DFT results

When the etch step (*O)2(*SiF)SiF + HF(g) → (*O)2SiF2 + *SiHF (HF breaking the Si-Si dimer bond; O inserted in two of its back bonds) on (2×1) Si(100) with one fluorine atom chemisorbed on each atom of the surface dimers (cell area 1.18 nm²) is calculated with r²SCAN+rVV10, the Si-F distance at the transition state (a bond that the reaction forms) is 1.99 Å, the Si-H distance at the transition state (a bond that the reaction forms) is 1.83 Å, the fluorine–hydrogen separation in the transition state for the bond that breaks is 1.16 Å, the scissile Si–Si bond length in the transition-state geometry is 2.80 Å and the lower bound on the magnitude of the TS imaginary frequency is 910 cm-1. When the etch step (*O)3SiF + HF(g) + H2O(g) → (*O)2SiF2 + *OH + H2O(g) (HF breaking the Si-O back bond, with H2O as the proton's relay) on amorphous SiO2 with 4.1 OH per nm² (at a site where one Si atom starts bonded to F at 1.58, O at 1.60, O at 1.61, O at 1.63 Å, 1.45 nm² cell) is calculated with r²SCAN+rVV10 (remark: one patch of a glass that a learned potential made; one site of one small amorphous model; the reference surface relaxed to a lower form; the surface is metastable, as it has a lower form), the Si-F separation at the saddle point (bond formed in the reaction) is 1.78 Å, the O-H distance at the transition state (a bond that the reaction forms, shorter of two) is 1.03 Å, the O-H distance at the transition state (a bond that the reaction forms, longer of two) is 1.51 Å, the interatomic F-H distance in the activated complex (bond cleaved by the reaction) is 1.44 Å, the interatomic O-H distance in the activated complex (bond cleaved by the reaction) is 1.04 Å and the interatomic Si-O distance in the activated complex (bond cleaved by the reaction) is 1.73 Å. When the etch step (*N)2(*NH)SiCl + HF(g) + HF(g) → (*N)2(*NH)SiF + HCl(g) + HF(g) (HF replacing Cl, with a second HF as the proton's relay) on β-Si₃N₄(0001) with a mixed termination of 6.0 NH and 6.0 Cl per nm² (cell area 1.50 nm²) is calculated with r²SCAN+rVV10, the Si-F distance at the transition state (a bond that the reaction forms) is 2.05 Å, the F-H distance at the transition state (a bond that the reaction forms) is 1.32 Å, the Cl-H distance at the transition state (a bond that the reaction forms) is 1.78 Å, the F-H distance at the transition state (a bond that the reaction breaks, shorter of two) is 1.01 Å, the F-H distance at the transition state (a bond that the reaction breaks, longer of two) is 1.03 Å and the silicon–chlorine separation in the transition state for the bond that breaks is 2.36 Å.